Compound & Symmetry & Functional & Remark & Enthalpy of formation [eV atom⁻¹] \\
\hline
O$_6$ScSr$_2$Ti & Fm-3m & OFR2 & - & -3.12 \\
Ge$_8$Si$_3$Sn$_3$ & Cm & MACE-MPA-0 (machine-learned potential) & - & 0.06 \\
Ru4CoAu4 & I4/mmm & HSE06 & doubtful & 0.23 \\
Ga$_4$PdSc$_5$ & P4/mmm & r²SCAN+SOC & - & -0.72 \\